Simulation summary

With PBEsol, we obtain for tetragonal SnTiGe2Te2 (P4mm, tetragonal) a wavenumber of the lowest-lying optical phonon at the Brillouin zone centre (negative if imaginary) of 39.29 cm^-1.